DFT results

r2SCAN+rVV10 run on HfO2:La,Si (antipolar Pbca, La = 12.5% of cations, Si = 6.25% of cations, compensating V_O = 3.12% of O sites), fully relaxed Hf26La4Si2O62 supercell, one special quasi-random structure finished: mean Bader charge of La = 2.16 e, mean Bader charge of Hf = 2.72 e, mean Bader charge of Si = 3.30 e, mean Bader charge of O = -1.39 e